Computed values

Al_Ta at the (10-12) twin boundary of WC-type TaN (one solute per 0.69 nm² of boundary area) was studied in PBEsol (remark: not checked against measurements), where its solute binding energy at the most stable site relative to a substitutional site in bulk TaN, negative if bound equals -1.04 eV.